At the DFT-r2SCAN level, Pd5Ag2 (space group C2/c) shows an electronic DOS in a window of about ±0.4 eV centered on the Fermi energy of 1.240 states/eV per atom.
According to DFT-PBEsol, neutral interstitial palladium (Pd_i) in LaPdMnGe2 (space group I-4m2) (supercell of 25 atoms) has an electronic DOS in a window of about ±0.4 eV centered on the Fermi energy of 0.609 states/eV per atom, a near-EF spin polarization of -6.64 %, a net spin magnetization integrated over the cell of 17.69 Bohr magnetons and a largest single-site spin moment (m_max) of 3.362 Bohr magnetons.
At the vdW-DF-C09 level, an antimony atom occupying a silicon lattice site (SbSi) (site 1 of 3) in Ca2Pt3ZnSi4 (space group C222) (1/12 substitution) shows an electronic DOS in a window of about ±0.4 eV centered on the Fermi energy of 0.388 states/eV per atom.
At the DFT (LDA) level, copper aluminate spinel shows an electronic DOS in a window of about ±0.4 eV centered on the Fermi energy of 0.527 states/eV per atom, a near-EF spin polarization of -55.90 % and a largest single-site spin moment (m_max) of 0.621 Bohr magnetons.
At the DFT-r2SCAN level, a palladium atom occupying a vanadium lattice site (Pd_V) (7-fold site) in V5S4 (space group I4/m) (1/15 substitution) (remark: doubtful: the average over energy may be far from the value at the Fermi level itself, and can even change the other way) shows an electronic DOS in a window of about ±0.4 eV centered on the Fermi energy of 0.566 states/eV per atom.
According to DFT-HSE06, As substituting for N in Ti4N (space group Cmmm) (1 in 6) has an electronic DOS in a window of about ±0.4 eV centered on the Fermi energy of 0.476 states/eV per atom.
At the HISS level, ZrTaNi4Si4 (space group Cmmm) shows an electronic DOS in a window of about ±0.4 eV centered on the Fermi energy of 0.323 states/eV per atom and an alloy formation enthalpy from the I4/mmm parent compounds TaNi2Si2 and ZrNi2Si2 of 10.77 meV per atom.
According to OFR2, a neutral vacancy on the gallium sublattice (VGa) (site 4 of 5) in SrAg3Ga9 (space group P-1) (supercell of 26 atoms) (remark: doubtful: a label or description may not fit the structure that was computed) has an electronic DOS in a window of about ±0.4 eV centered on the Fermi energy of 0.329 states/eV per atom.
According to DFT (LDA), a cobalt atom occupying a chromium lattice site (CoCr) in SrCrNiP2 (space group I-4m2) (1/5 substitution) has an electronic DOS in a window of about ±0.4 eV centered on the Fermi energy of 0.593 states/eV per atom.
At the DFT-r2SCAN level, InTe (indium monotelluride) (space group Fm-3m) (remark: doubtful) shows an electronic DOS in a window of about ±0.4 eV centered on the Fermi energy of 0.476 states/eV per atom.
According to HSEsol, a neutral vacancy on the germanium sublattice (VGe) in Sr5Ge2Sb (space group Fmmm) (supercell of 32 atoms) has an electronic DOS in a window of about ±0.4 eV centered on the Fermi energy of 0.351 states/eV per atom.
At the OFR2 level, BaPtCu (space group P-6m2) shows an electronic DOS in a window of about ±0.4 eV centered on the Fermi energy of 0.429 states/eV per atom.
At the DFT-PBEsol level, a palladium atom occupying a cobalt lattice site (PdCo) in L12 TiCo3 (space group Pm-3m) (1/24 substitution) (remark: doubtful) shows an electronic DOS in a window of about ±0.4 eV centered on the Fermi energy of 1.172 states/eV per atom, a near-EF spin polarization of -47.33 %, a net spin magnetization integrated over the cell of 19.56 Bohr magnetons and a largest single-site spin moment (m_max) of 1.063 Bohr magnetons.
According to DFT-r2SCAN, a neutral vacancy on the silicon sublattice (VSi) (site 2 of 2) in Ba2ZnSi3 (space group Fmmm) (supercell of 24 atoms) has an electronic DOS in a window of about ±0.4 eV centered on the Fermi energy of 0.436 states/eV per atom.
According to DFT-HSE06, In2Al4N3P3 (space group P1) has an electronic DOS in a window of about ±0.4 eV centered on the Fermi energy of 0.062 states/eV per atom.
According to DFT-PBEsol, a molybdenum atom occupying a vanadium lattice site (Mo_V) in Zr2V3Ir (space group R-3m) (1/12 substitution) (remark: doubtful: the average over energy may be far from the value at the Fermi level itself, and can even change the other way) has an electronic DOS in a window of about ±0.4 eV centered on the Fermi energy of 0.877 states/eV per atom.
According to DFT-HSE06, Ca3PtZn3 (space group P-1) has an electronic DOS in a window of about ±0.4 eV centered on the Fermi energy of 0.492 states/eV per atom.
According to N12, a tin atom occupying an indium lattice site (SnIn) in Y3InO (space group Pm-3m) (1/8 substitution) has an electronic DOS in a window of about ±0.4 eV centered on the Fermi energy of 0.661 states/eV per atom.
According to TM, a platinum atom occupying an iridium lattice site (PtIr) in YIrSn (space group Pnma) (1/8 substitution) has an electronic DOS in a window of about ±0.4 eV centered on the Fermi energy of 0.570 states/eV per atom.
According to DFT-r2SCAN, a neutral Ru vacancy (site 2 of 3) in Ru5CoAl6 (space group P4/mmm) (24-atom cell) has an electronic DOS in a window of about ±0.4 eV centered on the Fermi energy of 0.665 states/eV per atom.
At the DFT (LDA) level, alpha-dicobalt silicide shows an electronic DOS in a window of about ±0.4 eV centered on the Fermi energy of 1.045 states/eV per atom, a near-EF spin polarization of -4.92 % and a largest single-site spin moment (m_max) of 0.251 Bohr magnetons.
At the r²SCAN+SOC level, a neutral vacancy on the strontium sublattice (VSr) in Sr2CaAu2 (space group P4/mbm) (supercell of 40 atoms) shows an electronic DOS in a window of about ±0.4 eV centered on the Fermi energy of 0.575 states/eV per atom.
According to OFR2, a zinc atom occupying a nickel lattice site (ZnNi) in δ-Al3Ni2 (1/12 substitution) has an electronic DOS in a window of about ±0.4 eV centered on the Fermi energy of 0.253 states/eV per atom.
According to DFT (LDA), Ta3V2Pd (space group Cmmm) has an electronic DOS in a window of about ±0.4 eV centered on the Fermi energy of 1.020 states/eV per atom.
At the DFT (LDA) level, LaAu5Ga2Sn (space group P4/mmm) shows an electronic DOS in a window of about ±0.4 eV centered on the Fermi energy of 0.397 states/eV per atom.
At the HISS level, a tin atom occupying a niobium lattice site (SnNb) in Nb3S4 (space group P63/m) (1/12 substitution) shows an electronic DOS in a window of about ±0.4 eV centered on the Fermi energy of 0.201 states/eV per atom.
At the DFT-HSE06 level, Ti5Sn2 (space group C2/m) shows an electronic DOS in a window of about ±0.4 eV centered on the Fermi energy of 0.681 states/eV per atom.
At the WC level, TaNb2Si2 (space group P4/mbm) shows an electronic DOS in a window of about ±0.4 eV centered on the Fermi energy of 0.559 states/eV per atom.
At the r²SCAN+rVV10 level, a neutral vacancy on the nickel sublattice (VNi) (site 2 of 3) in Ca2MnNi4As3 (space group P-4m2) (supercell of 30 atoms) (remark: not the ground state) shows an electronic DOS in a window of about ±0.4 eV centered on the Fermi energy of 0.574 states/eV per atom, a near-EF spin polarization of 2.44 %, a net spin magnetization integrated over the cell of 12.19 Bohr magnetons and a largest single-site spin moment (m_max) of 3.887 Bohr magnetons.
According to DFT-PBEsol, a neutral hydrogen interstitial (H_i) in Ba2Pd6BAs (space group C2/m) (supercell of 30 atoms) has an electronic DOS in a window of about ±0.4 eV centered on the Fermi energy of 0.488 states/eV per atom.
At the DFT-PBEsol level, Ti substituting for V in V2WFe (space group Fm-3m) (1 in 16) shows an electronic DOS in a window of about ±0.4 eV centered on the Fermi energy of 0.726 states/eV per atom.
According to BLYP, BaPd2Al9 (space group P6/mmm) has an electronic DOS in a window of about ±0.4 eV centered on the Fermi energy of 0.357 states/eV per atom.